{"compound": "amorphous Al2O3 with 7.2×10¹⁴ OH/cm²", "system": "reaction Mo(C6H6)2 → Mo(C6H6)* + C6H6, 1.11 nm² slab cell, gas phase at 10 Pa", "method": "transition-state theory on r²SCAN+rVV10", "remark": "this method missed its lab check on sticking probabilities; a higher saddle may lie on the way; a lower path may exist; an upper limit; one patch of a glass that a learned potential made; the slab has a lower form", "Arrhenius parameter Ea for the rate constant from the adsorbed state at 250 °C [eV]": 1.76, "log10 of the pre-exponential factor for the reaction from the adsorbed state in s⁻¹ at 250 °C": 13.5, "log10 of the surface reaction rate constant relative to the adsorbed state, k in s⁻¹, T = 250 °C": -3.5}